Computed values

Compound  System  Method  Remark  Result
the gas-phase dissociation AlHCl⁺ → AlCl⁺ + H  -  ωB97M-V//ωB97X-D3(BJ)  not checked against measurements  dissociation energy at 0 K 3.31 eV
amorphous In-Ga-Zn oxide (In:Ga:Zn = 3:1:1)  In atom (neighbours O at 1.97, 2.04, 2.09 and 2.10 Å; nearest metal In at 3.06 Å; 2.56 Å from the defect) at an O vacancy (charge +1; the missing O was bonded to 4 In; nearest metals In at 2.1 Å, In at 2.2 Å, In at 2.6 Å, In at 2.6 Å and In at 3.7 Å)  r²SCAN  not checked against measurements; a learned potential made the glass; it may ionize in a larger cell; this method's Ga and In couplings were 30 to 70% too small in two measured radicals; the isotropic part lacks core polarization; this form is never the stable one in HSE06  ¹¹⁵In isotropic hyperfine coupling constant 126 MHz; principal value of A(¹¹⁵In) with the smallest magnitude 125 MHz; ¹¹⁵In A-tensor principal value (middle by absolute value) 125 MHz; principal hyperfine parameter A_ii of ¹¹⁵In (largest in magnitude) 128 MHz
reaction Ir(Me-amd)(CO)2* + O* → Ir(CH3NC(CH3)NCH2)(CO)2* + OH* on Ir(111)  Me-amd: N,N'-dimethylacetamidinate  harmonic transition-state theory on r²SCAN+rVV10//rev-vdW-DF2  the same calculation in rev-vdW-DF2 missed its lab check on barriers  log₁₀(k_1/s⁻¹), forward step, per site with θ = 1 for each adsorbed reactant, T = 200 °C -0.9; log₁₀(k_1/s⁻¹), forward step, per site with θ = 1 for each adsorbed reactant, T = 300 °C 1.3; log₁₀(k_1/s⁻¹), forward step, per site with θ = 1 for each adsorbed reactant, T = 400 °C 2.9; common logarithm of the rate constant of the back reaction in s⁻¹ per site, at 300 °C and unit coverages 1.7
ZrO2:Ba (Pca2₁, 3.12% cation-site substitution, 1.56% of O sites vacant for charge balance)  relaxed lattice parameters and positions (zero stress), one Zr31BaO63 SQS, no configurational averaging  r²SCAN+rVV10  not checked against measurements  mean optical dielectric constant 5.03